harmonic transition-state theory on RPBE//rev-vdW-DF2 gives the dissociation of adsorbed Ta(NH)F to adsorbed TaF and NH on N-terminated ε-TaN(10$\bar{1}$1) (remark: the saddle has no imaginary mode on a rigid slab) a log10 of the forward rate coefficient in s⁻¹ at 200 °C of 3.4, a log10 of the forward rate coefficient in s⁻¹ at 300 °C of 5.0, a log10 of the forward rate coefficient in s⁻¹ at 400 °C of 6.1 and a 300 °C reverse rate constant per site at unit coverages, log10(k/s⁻¹) of 7.3.
ωB97M-V/SMD//B3LYP-D4 gives the aqueous cleavage of the Si-O bond of Si(OSiH3)3-OH (a cluster model of SiO2) by HO2⁻ (keeping its O-O bond) (3 further explicit waters, etchant at 1 mol/L, associative path) (remark: this method missed its lab check) a relative electronic energy of the pre-reactive complex (separated reactants set to zero) of -82.8 kJ mol⁻¹, an electronic energy of TS1 (Si–O bond formation) relative to the isolated reactants of -59.7 kJ mol⁻¹, a ΔE$_{elec}$ of the intermediate (adduct) vs. separated reactants of -79.5 kJ mol⁻¹, an electronic energy of TS2 (Si-O bond cleavage and H transfer) relative to the separated reactants of -11.3 kJ mol⁻¹ and a product complex (PC) electronic energy relative to infinitely separated reactants of -74.7 kJ mol⁻¹.
HSE06 gives the Mg interstitial (Mg$_{\mathrm{i}}$) in alpha-CaF$_{2}$ (remark: a lower state may be missing; the guest may have taken a host atom's site; the carriers may be the host's own; the host's gap may be too narrow; this method missed its lab check) a trap level E$_{t}$ − E$_{v}$ (2+/0) of 8.12 eV and a trap depth E$_{c}$ − E$_{t}$ (2+/0) of 1.32 eV.
B2GP-PLYP-D3(BJ)//ωB97X-D3(BJ) predicts that the gas-phase ion-pair formation e⁻ + ZnMe(NC4H8) → ZnMe⁻ + NC4H8⁺ (rearranged) + e⁻ (ligand: pyrrolidino) (remark: not checked against measurements) has a minimum energy thermochemically required for the reaction at 0 K of 7.38 eV.